First-principles data

We ran DFT (LDA) on a (100) thin film of LaCuAl3 intermetallic (ca. 8 Å thick, outermost copper exchanged for nickel) and found that its work function is 3.97 eV.